Simulation summary

At the r2SCAN meta-GGA level, Ba3Rh4In4 in I-43m shows a 5p orbital population per Ba atom (occupied states) of 5.9, a DOS-weighted average of E − E_F over occupied Ba 5p states of -13.82 eV, a 4d orbital population per Rh atom (occupied states) of 8.5, a DOS-weighted average of E − E_F over occupied Rh 4d states of -2.05 eV, a 5s orbital population per In atom (occupied states) of 1.4 and a DOS-weighted average of E − E_F over occupied In 5s states of -5.51 eV. According to r2SCAN+rVV10, In(NH3)2F3 in C2/m has a 5s orbital population per In atom (occupied states) of 0.5, an occupied In 5s band center relative to the valence band maximum of -4.57 eV, a 5p orbital population per In atom (occupied states) of 0.6, an occupied In 5p band center relative to the valence band maximum of -2.70 eV, a 2p orbital population per N atom (occupied states) of 4.3 and an occupied N 2p band center relative to the valence band maximum of -4.09 eV. According to r2SCAN meta-GGA, La10Si8O3 in P6/mmm has a 2p orbital population per O atom (occupied states) of 4.7 and a DOS-weighted average of E − E_F over occupied O 2p states of -4.99 eV. At the r2SCAN meta-GGA level, Mg6InGa in P4/mmm shows a 4p orbital population per Ga atom (occupied states) of 3.5 and a DOS-weighted average of E − E_F over occupied Ga 4p states of -2.43 eV. According to r2SCAN meta-GGA, BiTiSbO6 in P312 has a 6s orbital population per Bi atom (occupied states) of 1.8, an occupied Bi 6s band center relative to the valence band maximum of -8.46 eV, a 6p orbital population per Bi atom (occupied states) of 1.2, an occupied Bi 6p band center relative to the valence band maximum of -4.35 eV, a 3d orbital population per Ti atom (occupied states) of 1.9 and an occupied Ti 3d band center relative to the valence band maximum of -3.79 eV. According to r2SCAN meta-GGA, Y2Ni4Ga3Al in P-4m2 has a 4p orbital population per Ga atom (occupied states) of 2.5, a DOS-weighted average of E − E_F over occupied Ga 4p states of -2.88 eV, a 3p orbital population per Al atom (occupied states) of 2.3 and a DOS-weighted average of E − E_F over occupied Al 3p states of -3.30 eV. At the r2SCAN meta-GGA level, Hf2Zr13 in P-1 shows a 5d orbital population per Hf atom (occupied states) of 3.1, a DOS-weighted average of E − E_F over occupied Hf 5d states of -1.45 eV, a 4d orbital population per Zr atom (occupied states) of 3.1 and a DOS-weighted average of E − E_F over occupied Zr 4d states of -1.50 eV. At the r2SCAN meta-GGA level, SrNiSn in C2/m shows a 3d orbital population per Ni atom (occupied states) of 9.0, a DOS-weighted average of E − E_F over occupied Ni 3d states of -1.74 eV, a 5s orbital population per Sn atom (occupied states) of 1.6, a DOS-weighted average of E − E_F over occupied Sn 5s states of -7.56 eV, a 5p orbital population per Sn atom (occupied states) of 3.5 and a DOS-weighted average of E − E_F over occupied Sn 5p states of -2.43 eV. According to r2SCAN meta-GGA, SrAu4Ga2Sn in R-3m has a 5d orbital population per Au atom (occupied states) of 9.6, a DOS-weighted average of E − E_F over occupied Au 5d states of -4.91 eV, a 4s orbital population per Ga atom (occupied states) of 1.5, a DOS-weighted average of E − E_F over occupied Ga 4s states of -6.42 eV, a 4p orbital population per Ga atom (occupied states) of 2.3 and a DOS-weighted average of E − E_F over occupied Ga 4p states of -3.68 eV. At the r2SCAN meta-GGA level, Sr2MgPd2 in Fdd2 shows a 4d orbital population per Pd atom (occupied states) of 9.7 and a DOS-weighted average of E − E_F over occupied Pd 4d states of -2.86 eV. At the r2SCAN meta-GGA level, NdPt2Ge2 in I4/mmm shows a 4p orbital population per Ge atom (occupied states) of 2.9 and a DOS-weighted average of E − E_F over occupied Ge 4p states of -4.07 eV. According to r2SCAN+rVV10, ScGe3Te6 in P21/m has a 3d orbital population per Sc atom (occupied states) of 1.8, a DOS-weighted average of E − E_F over occupied Sc 3d states of -1.98 eV, a 4s orbital population per Ge atom (occupied states) of 1.7, a DOS-weighted average of E − E_F over occupied Ge 4s states of -8.19 eV, a 4p orbital population per Ge atom (occupied states) of 2.3 and a 5s orbital population per Te atom (occupied states) of 1.8. At the r2SCAN meta-GGA level, SrPtAgAl5 in Imm2 shows a 5d orbital population per Pt atom (occupied states) of 9.1, a DOS-weighted average of E − E_F over occupied Pt 5d states of -4.43 eV, a 4d orbital population per Ag atom (occupied states) of 9.7, a DOS-weighted average of E − E_F over occupied Ag 4d states of -6.32 eV, a 3p orbital population per Al atom (occupied states) of 2.3 and a DOS-weighted average of E − E_F over occupied Al 3p states of -3.52 eV. According to r2SCAN meta-GGA, Sr3Pd2Au2Ge4 in Immm has a 4d orbital population per Pd atom (occupied states) of 9.3, a DOS-weighted average of E − E_F over occupied Pd 4d states of -3.52 eV, a 5d orbital population per Au atom (occupied states) of 9.7, a DOS-weighted average of E − E_F over occupied Au 5d states of -5.07 eV, a 4s orbital population per Ge atom (occupied states) of 1.6 and a DOS-weighted average of E − E_F over occupied Ge 4s states of -8.77 eV. According to r2SCAN meta-GGA, MnNiCu2 in I4/mmm has a 3d orbital population per Mn atom (occupied states) of 5.7, a DOS-weighted average of E − E_F over occupied Mn 3d states of -2.90 eV, a 3d orbital population per Ni atom (occupied states) of 9.0, a DOS-weighted average of E − E_F over occupied Ni 3d states of -1.73 eV, a 3d orbital population per Cu atom (occupied states) of 9.7 and a DOS-weighted average of E − E_F over occupied Cu 3d states of -3.17 eV. At the r2SCAN meta-GGA level, La3Co2Sn3 in C2/m shows a 5d orbital population per La atom (occupied states) of 2.2, a DOS-weighted average of E − E_F over occupied La 5d states of -2.41 eV, a 4f orbital population per La atom (occupied states) of 0.2, a DOS-weighted average of E − E_F over occupied La 4f states of -1.46 eV, a 3d orbital population per Co atom (occupied states) of 8.0 and a DOS-weighted average of E − E_F over occupied Co 3d states of -1.74 eV. At the r2SCAN meta-GGA level, PdAs2O6 in P-31m shows a 2p orbital population per O atom (occupied states) of 4.9 and an occupied O 2p band center relative to the valence band maximum of -3.77 eV. According to r2SCAN meta-GGA, Mg4InSn3 in Pmmm has a 5s orbital population per In atom (occupied states) of 1.5, a DOS-weighted average of E − E_F over occupied In 5s states of -5.37 eV, a 5p orbital population per In atom (occupied states) of 2.7, a DOS-weighted average of E − E_F over occupied In 5p states of -3.22 eV, a 5s orbital population per Sn atom (occupied states) of 1.7 and a DOS-weighted average of E − E_F over occupied Sn 5s states of -7.20 eV. According to r2SCAN+U, Ba5Cr3O13 in P21 has a 5p orbital population per Ba atom (occupied states) of 5.9, an occupied Ba 5p band center relative to the valence band maximum of -12.08 eV, a 3d orbital population per Cr atom (occupied states) of 3.9, an occupied Cr 3d band center relative to the valence band maximum of -5.52 eV, a 2p orbital population per O atom (occupied states) of 4.9 and an occupied O 2p band center relative to the valence band maximum of -4.06 eV. At the r2SCAN meta-GGA level, FrHS2O6F2 in C2/c shows a 1s orbital population per H atom (occupied states) of 0.4, an occupied H 1s band center relative to the valence band maximum of -8.75 eV, a 3p orbital population per S atom (occupied states) of 1.3, an occupied S 3p band center relative to the valence band maximum of -5.94 eV, a 2p orbital population per O atom (occupied states) of 4.8 and an occupied O 2p band center relative to the valence band maximum of -2.55 eV. At the r2SCAN meta-GGA level, Ba2Al4Ge3Si in P-4m2 shows a 4p orbital population per Ge atom (occupied states) of 3.2, a DOS-weighted average of E − E_F over occupied Ge 4p states of -3.46 eV, a 3p orbital population per Si atom (occupied states) of 3.1 and a DOS-weighted average of E − E_F over occupied Si 3p states of -3.11 eV. According to r2SCAN meta-GGA, RbFeOsP2 in I-4m2 has a 3p orbital population per P atom (occupied states) of 3.8 and a DOS-weighted average of E − E_F over occupied P 3p states of -3.88 eV. According to r2SCAN+rVV10, SrScP in P4/nmm has a 3d orbital population per Sc atom (occupied states) of 2.0, a DOS-weighted average of E − E_F over occupied Sc 3d states of -1.95 eV, a 3p orbital population per P atom (occupied states) of 4.4 and a DOS-weighted average of E − E_F over occupied P 3p states of -3.21 eV. According to r2SCAN+rVV10, MgInF3 in C2/m has a 5s orbital population per In atom (occupied states) of 1.6, an occupied In 5s band center relative to the valence band maximum of -2.04 eV, a 5p orbital population per In atom (occupied states) of 0.7, an occupied In 5p band center relative to the valence band maximum of -3.14 eV, a 2p orbital population per F atom (occupied states) of 5.8 and an occupied F 2p band center relative to the valence band maximum of -4.76 eV.